{"compound": "aqueous [Ag(SO4)(H2O)3]⁻ + SO4²⁻ ⇌ [Ag(SO4)2]³⁻ + 3 H2O", "system": "ligand, in any protonation state: sulfate", "method": "r2SCAN-D4/SMD//B3LYP-D4 with no outer waters", "remark": "the same calculation in ωB97M-V/SMD missed its lab check; the method's mean absolute error on like measurements is 10.1 log units; a structure keeps a stray imaginary mode", "log10 of the binding constant at 25 °C": 3.2}
{"compound": "aqueous-phase conversion of [Mn(H2O)6]³⁺ to [Mn(SO4)(H2O)5]⁺ by uptake of SO4²⁻ and loss of H2O", "system": "ligand, in any protonation state: sulfate", "method": "ωB97M-V/SMD//B3LYP-D4 with no outer waters", "remark": "this method missed its lab check; the method's mean absolute error on like measurements is 9.3 log units", "log10 of the binding constant at 25 °C": 22.5, "standard Gibbs energy of reaction at 25 °C [kJ/mol]": -128.3}
{"compound": "the aqueous equilibrium [Hg(C2H3O2)(H2O)3]⁺ + C2H3O2⁻ + H2O ⇌ [Hg(C2H3O2)2(H2O)4]", "system": "ligand, in any protonation state: acetate", "method": "PBE0-D3(BJ)/SMD//B3LYP-D4 with 12 explicit outer waters", "remark": "the same calculation in ωB97M-V/SMD missed its lab check; the method's mean absolute error on like measurements is 3.3 log units; a structure keeps a stray imaginary mode", "log10 of the binding constant at 25 °C": 2.9}
{"compound": "formation of [Au(C2H7NO)2(H2O)]³⁺ from [Au(C2H8NO)(OH)(H2O)2]³⁺ and C2H7NO in aqueous solution with release of 2 H2O", "system": "ligand, in any protonation state: ethanolamine", "method": "ωB97M-V/SMD//B3LYP-D4 with no outer waters", "remark": "this method missed its lab check; the method's mean absolute error on like measurements is 9.3 log units; a structure keeps a stray imaginary mode", "log10 of the binding constant at 25 °C": 19.9, "standard Gibbs energy of reaction at 25 °C [kJ/mol]": -113.4}
{"compound": "reaction [Pt(C3H4N2)(H2O)3]²⁺ + C3H4N2 ⇌ [Pt(C3H4N2)2(H2O)2]²⁺ + H2O in aqueous solution", "system": "ligand, in any protonation state: imidazole", "method": "DLPNO-CCSD(T)/CBS//B3LYP-D4 plus ωB97M-V/SMD solvation with no outer waters", "remark": "the same calculation in ωB97M-V/SMD missed its lab check; the method's mean absolute error on like measurements is 9.5 log units", "log10 of the binding constant at 25 °C": 16.1}
{"compound": "[Ga(C3H4N2)2(H2O)4]³⁺ + C3H4N2 ⇌ [Ga(C3H4N2)3(H2O)3]³⁺ + H2O in water", "system": "ligand, in any protonation state: imidazole", "method": "LC-ωPBE-D3(BJ)/SMD//B3LYP-D4 with no outer waters", "remark": "the same calculation in ωB97M-V/SMD missed its lab check; the method's mean absolute error on like measurements is 10.4 log units", "log10 of the binding constant at 25 °C": 7.7}
{"compound": "complexation of [Sc(H2O)7]³⁺ by C10H12N2O8⁴⁻ in aqueous solution, forming [Sc(C10H12N2O8)(H2O)]⁻ and releasing 6 H2O", "system": "ligand, in any protonation state: ethylenediaminetetraacetate", "method": "r2SCAN-D4/SMD//B3LYP-D4 with no outer waters", "remark": "the same calculation in ωB97M-V/SMD missed its lab check; the method's mean absolute error on like measurements is 10.1 log units", "log10 of the binding constant at 25 °C": 62.3}
{"compound": "[Co(SO4)(H2O)5]⁺(aq) + SO4²⁻(aq) ⇌ [Co(SO4)2(H2O)4]⁻(aq) + H2O", "system": "ligand, in any protonation state: sulfate", "method": "PBE0-D3(BJ)/SMD//B3LYP-D4 with 12 explicit outer waters", "remark": "the same calculation in ωB97M-V/SMD missed its lab check; the method's mean absolute error on like measurements is 3.3 log units", "log10 of the binding constant at 25 °C": 5.5}
{"compound": "the aqueous equilibrium [Al(C6H4O2)2(H2O)2]⁻ + C6H4O2²⁻ ⇌ [Al(C6H4O2)3]³⁻ + 2 H2O", "system": "ligand, in any protonation state: catecholate", "method": "LC-ωPBE-D3(BJ)/SMD//B3LYP-D4 with no outer waters", "remark": "the same calculation in ωB97M-V/SMD missed its lab check; the method's mean absolute error on like measurements is 10.4 log units", "log10 of the binding constant at 25 °C": 21.5}
{"compound": "formation of [Cu(NH2OH)3]⁺ from [Cu(NH2OH)2(H2O)]⁺ and NH2OH in aqueous solution with release of H2O", "system": "ligand, in any protonation state: hydroxylamine", "method": "ωB97M-V/C-PCM//B3LYP-D4 with no outer waters", "remark": "the same calculation in ωB97M-V/SMD missed its lab check", "log10 of the binding constant at 25 °C": 0.2}
{"compound": "the aqueous equilibrium [Cu(H2O)4]⁺ + C6H8N3O2⁻ ⇌ [Cu(C6H8N3O2)(H2O)] + 3 H2O", "system": "ligand, in any protonation state: L-histidinate", "method": "LC-ωPBE-D3(BJ)/SMD//B3LYP-D4 with no outer waters", "remark": "the same calculation in ωB97M-V/SMD missed its lab check; the method's mean absolute error on like measurements is 10.4 log units", "log10 of the binding constant at 25 °C": 17.7}
{"compound": "the aqueous equilibrium [RhCl3(H2O)3] + Cl⁻ ⇌ [RhCl4(H2O)2]⁻ + H2O", "method": "ωB97M-V/SMD//B3LYP-D4 with no outer waters", "remark": "this method missed its lab check; the method's mean absolute error on like measurements is 9.3 log units", "log10 of the binding constant at 25 °C": 7.7, "standard Gibbs energy of reaction at 25 °C [kJ/mol]": -43.7}
{"compound": "reaction [Pd(C2H3N3)(H2O)3]²⁺ + C2H3N3 ⇌ [Pd(C2H3N3)2(H2O)2]²⁺ + H2O in aqueous solution", "system": "ligand, in any protonation state: 1,2,4-triazole", "method": "ωB97M-V/SMD//B3LYP-D4 with no outer waters", "remark": "this method missed its lab check; the method's mean absolute error on like measurements is 9.3 log units", "log10 of the binding constant at 25 °C": 8.3, "standard Gibbs energy of reaction at 25 °C [kJ/mol]": -47.3}
{"compound": "aqueous equilibrium [Sn(SO4)(H2O)3] + SO4²⁻ ⇌ [Sn(SO4)2(H2O)2]²⁻ + H2O", "system": "ligand, in any protonation state: sulfate", "method": "ωB97M-V/SMD//B3LYP-D4 with 12 explicit outer waters", "remark": "this method missed its lab check; the method's mean absolute error on like measurements is 2.5 log units", "log10 of the binding constant at 25 °C": 0.3, "standard Gibbs energy of reaction at 25 °C [kJ/mol]": -1.9}
{"compound": "addition of F⁻ to aqueous [CeF4(H2O)3]⁻, giving [CeF5]²⁻ with release of 3 H2O", "method": "r2SCAN-D4/SMD//B3LYP-D4 with no outer waters", "remark": "the same calculation in ωB97M-V/SMD missed its lab check; the method's mean absolute error on like measurements is 10.1 log units; Ce's f orbital was held fixed, which can move it by several kJ/mol", "log10 of the binding constant at 25 °C": 11.4}
{"compound": "reaction of [Hg(C2H7NO)(H2O)3]²⁺ with C2H7NO in water to give [Hg(C2H7NO)2]²⁺ and 3 H2O", "system": "ligand, in any protonation state: ethanolamine", "method": "ωB97M-V/SMD//B3LYP-D4 with 12 explicit outer waters plus a DLPNO-CCSD(T) correction found without them", "remark": "the same calculation in ωB97M-V/SMD missed its lab check; the method's mean absolute error on like measurements is 2.3 log units", "log10 of the binding constant at 25 °C": 12.3}
{"compound": "the aqueous equilibrium [Ce(C2O4)2(H2O)4]⁻ + C2O4²⁻ ⇌ [Ce(C2O4)3(H2O)2]³⁻ + 2 H2O", "system": "ligand, in any protonation state: oxalate", "method": "PBE0-D3(BJ)/SMD//B3LYP-D4 with no outer waters", "remark": "the same calculation in ωB97M-V/SMD missed its lab check; the method's mean absolute error on like measurements is 10.0 log units", "log10 of the binding constant at 25 °C": 7.7}
{"compound": "the aqueous equilibrium [CoI(H2O)5]⁺ + I⁻ ⇌ [CoI2(H2O)4] + H2O", "method": "LC-ωPBE-D3(BJ)/SMD//B3LYP-D4 with no outer waters", "remark": "the same calculation in ωB97M-V/SMD missed its lab check; the method's mean absolute error on like measurements is 10.4 log units", "log10 of the binding constant at 25 °C": 2.0}
{"compound": "complex formation equilibrium [Mn(H2O)6]³⁺ + C2O4²⁻ ⇄ [Mn(C2O4)(H2O)4]⁺ + 2 H2O in aqueous medium", "system": "ligand, in any protonation state: oxalate", "method": "LC-ωPBE-D3(BJ)/SMD//B3LYP-D4 with no outer waters", "remark": "the same calculation in ωB97M-V/SMD missed its lab check; the method's mean absolute error on like measurements is 10.4 log units", "log10 of the binding constant at 25 °C": 33.0}
{"compound": "formation of [Sn(H2PO4)2(H2O)] and 3 H2O from [Sn(H2PO4)(H2O)4]⁺ and H2PO4⁻ in aqueous solution", "system": "ligand, in any protonation state: phosphate", "method": "ωB97M-V/SMD//B3LYP-D4 with 12 explicit outer waters", "remark": "this method missed its lab check; the method's mean absolute error on like measurements is 2.5 log units", "log10 of the binding constant at 25 °C": -0.1, "standard Gibbs energy of reaction at 25 °C [kJ/mol]": 0.5}
{"compound": "the aqueous equilibrium [Pb(H2PO4)(H2O)4]⁺ + H2PO4⁻ ⇌ [Pb(H2PO4)2(H2O)3] + H2O", "system": "ligand, in any protonation state: phosphate", "method": "ωB97M-V/C-PCM//B3LYP-D4 with no outer waters", "remark": "the same calculation in ωB97M-V/SMD missed its lab check", "log10 of the binding constant at 25 °C": 9.6}
{"compound": "Cu(H2O)4+ + C10H8N2 = Cu(C10H8N2)(H2O)2+ + 2 H2O (in water)", "system": "ligand, in any protonation state: 2,2′-bipyridine", "method": "PBE0-D3(BJ)/SMD//B3LYP-D4 with 12 explicit outer waters", "remark": "the same calculation in ωB97M-V/SMD missed its lab check; the method's mean absolute error on like measurements is 3.3 log units", "log10 of the binding constant at 25 °C": 9.8}
{"compound": "aqueous equilibrium [Cu(NO3)2(H2O)4] + NO3⁻ ⇌ [Cu(NO3)3(H2O)2]⁻ + 2 H2O", "system": "ligand, in any protonation state: nitrate", "method": "ωB97M-V/SMD//B3LYP-D4 with no outer waters", "remark": "this method missed its lab check; the method's mean absolute error on like measurements is 9.3 log units", "log10 of the binding constant at 25 °C": 2.1, "standard Gibbs energy of reaction at 25 °C [kJ/mol]": -11.8}
{"compound": "complex formation equilibrium [Mo(H2O)6]³⁺ + C2O4²⁻ ⇄ [Mo(C2O4)(H2O)4]⁺ + 2 H2O in aqueous medium", "system": "ligand, in any protonation state: oxalate", "method": "r2SCAN-D4/SMD//B3LYP-D4 with 12 explicit outer waters", "remark": "the same calculation in ωB97M-V/SMD missed its lab check; the method's mean absolute error on like measurements is 2.9 log units", "log10 of the binding constant at 25 °C": 12.5}
{"compound": "aqueous-phase conversion of [Ir(H2O)6]³⁺ to [Ir(SO4)(H2O)5]⁺ by uptake of SO4²⁻ and loss of H2O", "system": "ligand, in any protonation state: sulfate", "method": "PBE0-D3(BJ)/SMD//B3LYP-D4 with no outer waters", "remark": "the same calculation in ωB97M-V/SMD missed its lab check; the method's mean absolute error on like measurements is 10.0 log units", "log10 of the binding constant at 25 °C": 20.6}
{"compound": "the aqueous equilibrium [Y(H3SiO4)(H2O)7]²⁺ + H3SiO4⁻ ⇌ [Y(H3SiO4)2(H2O)6]⁺ + H2O", "system": "ligand, in any protonation state: silicate", "method": "r2SCAN-D4/SMD//B3LYP-D4 with 12 explicit outer waters", "remark": "the same calculation in ωB97M-V/SMD missed its lab check; the method's mean absolute error on like measurements is 2.9 log units", "log10 of the binding constant at 25 °C": 5.1}
{"compound": "the aqueous equilibrium [La(H3SiO4)(H2O)7]²⁺ + H3SiO4⁻ ⇌ [La(H3SiO4)2(H2O)6]⁺ + H2O", "system": "ligand, in any protonation state: silicate", "method": "ωB97M-V/SMD//B3LYP-D4 with no outer waters", "remark": "this method missed its lab check; the method's mean absolute error on like measurements is 9.3 log units", "log10 of the binding constant at 25 °C": 8.0, "standard Gibbs energy of reaction at 25 °C [kJ/mol]": -45.8}
{"compound": "reaction [Bi(CH3N5)(OH)(H2O)5]²⁺ + CH2N5⁻ ⇌ [Bi(CH3N5)2(OH)2(H2O)]⁺ + 3 H2O in aqueous solution", "system": "ligand, in any protonation state: 5-aminotetrazolate", "method": "r2SCAN-D4/SMD//B3LYP-D4 with no outer waters", "remark": "the same calculation in ωB97M-V/SMD missed its lab check; the method's mean absolute error on like measurements is 10.1 log units", "log10 of the binding constant at 25 °C": 9.1}
{"compound": "the aqueous equilibrium [Ce(H2O)8]³⁺ + C2H3O3⁻ ⇌ [Ce(C2H3O3)(H2O)7]²⁺ + H2O", "system": "ligand, in any protonation state: glycolate", "method": "PBE0-D3(BJ)/SMD//B3LYP-D4 with 12 explicit outer waters", "remark": "the same calculation in ωB97M-V/SMD missed its lab check; the method's mean absolute error on like measurements is 3.3 log units", "log10 of the binding constant at 25 °C": 3.1}
{"compound": "aqueous complexation of [Sc(C2O4)(H2O)5]⁺ by C2O4²⁻ yielding [Sc(C2O4)2(H2O)3]⁻ + 2 H2O", "system": "ligand, in any protonation state: oxalate", "method": "ωB97M-V/SMD//B3LYP-D4 with 12 explicit outer waters plus a DLPNO-CCSD(T) correction found without them", "remark": "the same calculation in ωB97M-V/SMD missed its lab check; the method's mean absolute error on like measurements is 2.3 log units", "log10 of the binding constant at 25 °C": 8.0}
{"compound": "formation of [In(C2H4NO2)3] and 2 H2O from [In(C2H4NO2)2(H2O)2]⁺ and C2H4NO2⁻ in aqueous solution", "system": "ligand, in any protonation state: glycinate", "method": "PBE0-D3(BJ)/SMD//B3LYP-D4 with 12 explicit outer waters", "remark": "the same calculation in ωB97M-V/SMD missed its lab check; the method's mean absolute error on like measurements is 3.3 log units", "log10 of the binding constant at 25 °C": 6.3}
{"compound": "the aqueous equilibrium [Zn(H2O)6]²⁺ + C6H18N4 ⇌ [Zn(C6H18N4)(H2O)2]²⁺ + 4 H2O", "system": "ligand, in any protonation state: triethylenetetramine", "method": "r2SCAN-D4/SMD//B3LYP-D4 with no outer waters", "remark": "the same calculation in ωB97M-V/SMD missed its lab check; the method's mean absolute error on like measurements is 10.1 log units", "log10 of the binding constant at 25 °C": 23.7}